DFT results

Calculations on the splitting of surface-bound Ta(NH)Cl2 into surface-bound TaCl2 and NH on the nitrogen-terminated (10-11) face of the epsilon phase of TaN with harmonic transition-state theory on optB88-vdW//rev-vdW-DF2 (remark: the same calculation in rev-vdW-DF2 missed its lab check on barriers; the saddle has no imaginary mode on a rigid slab; the barrier may be far too high, as the path may not begin at the reactant's lowest pose) yield a log10 of the forward rate constant in s⁻¹ at 200 °C of 2.3, a log10 of the forward rate constant in s⁻¹ at 300 °C of 4.1, a log10 of the forward rate constant in s⁻¹ at 400 °C of 5.4 and a log10 kb (s⁻¹ per site, unit coverages) at 300 °C of 8.0. With transition-state theory on r2SCAN+rVV10 (no better than guessing on published processes), we obtain for the initial uptake of bis(cyclopentadienyl)ruthenium after the inhibitor acetic acid (100 Pa; a full layer wherever it stays) on bare Ru(0001) vs. methylated a-SiO2 as a SiOCH model (2.8 nm⁻² Si-CH3, 1.4 nm⁻² OH) (under 10 Pa of precursor) (remark: this method missed its lab check on sticking probabilities; first steps on ideal surfaces, not a film's selectivity; one patch of a glass that a learned potential made; the slab may have a lower form; this approach missed its lab check on selectivity; uptake on Ru(0001) may be too low) a lg of the substrate-to-substrate uptake rate ratio, Ru(0001) divided by SiOCH, T = 150 °C of -40.8, a lg of the substrate-to-substrate uptake rate ratio, Ru(0001) divided by SiOCH, T = 250 °C of -34.0 and a lg of the substrate-to-substrate uptake rate ratio, Ru(0001) divided by SiOCH, T = 350 °C of -29.2.